clean amorphous InGaZnO4 surface, C atom (bonded to 2 H, C and Al; C-C 1.54 Å, C-Al 1.95 Å) of intact adsorbed AlEt3, areal coverage of 0.86 per square nanometer / HSE06 ΔSCF on r2SCAN+rVV10 geometries (remark: not checked against measurements; one small patch, and a learned potential made the glass; at best metastable, as a reacted form is lower) / C 1s BE shift from C bound to 2 H, C and Al in gas-phase TEAl -0.45 eV
Lu-substituted wurtzite GaN (33.3% cation-site substitution), (0001) film, -2% biaxial strain, one Ga32Lu16N48 SQS, single-domain / PBEsol (remark: not checked against measurements) / piezoelectric stress constant e33 1.10 C/m2 / piezoelectric stress constant e31 -0.58 C/m2 / piezoelectric stress constant e15 -0.41 C/m2 / e31,f -1.12 C/m2
bare Si(100), with buckled dimers (p(2×2)) versus amorphous SiO2 with 4.1 OH per nm², initial uptake of PH3 with no inhibitor, precursor at 10 Pa / transition-state theory on r2SCAN+rVV10 (no better than guessing on published processes) (remark: this method missed its lab check on sticking probabilities; first steps on ideal surfaces, not a film's selectivity; one patch of a glass that a learned potential made; the limits are for a further step that takes 1 s or no time; the slab has a lower form; this approach missed its lab check on selectivity; uptake on bare Si may be too low) / lower bound on log10 of the uptake rate on bare silicon relative to SiO2 at 400 °C 17.4 / lower bound on log10 of the uptake rate on bare silicon relative to SiO2 at 500 °C 14.0 / lower bound on log10 of the uptake rate on bare silicon relative to SiO2 at 600 °C 10.9 / upper bound on log10 of the ratio of the uptake rate on bare Si to that on SiO2 at 400 °C 21.4 / upper bound on log10 of the ratio of the uptake rate on bare Si to that on SiO2 at 500 °C 19.8 / upper bound on log10 of the ratio of the uptake rate on bare Si to that on SiO2 at 600 °C 17.9
bilayer of GaSe-type Ga2SSe (Se-Ga-Ga-S from the bottom) on H-MoTe2 in AbA CbbC stacking, stacking listed bottom to top, anions in uppercase, layers strained to a common in-plane lattice constant / LDA (remark: not checked against measurements) / valence band edge Ev relative to the vacuum above the top surface -5.388 eV / conduction-band minimum (CBM) measured from the upper-surface vacuum level -4.334 eV